Computed values

Si(100)-p(2×2) (clean, buckled dimers), band of the Hf-N stretch of N bonded to two C and Hf (mixed with the rock of CH3 bonded to C; skeletal bend at N bonded to two C and Hf; 2 modes per cell) at the reacting site after the step Hf(NEtMe)4 → Hf(NEtMe)3* + NEtMe*, 1.2 nm² per periodic cell by r²SCAN+rVV10 (remark: not checked against measurements; this method's intensities are noisy on Si and Ge, and weak ones by twofold or more; the product may have lower forms) => infrared intensity (per cell, field normal to the surface) 4.2 km/mol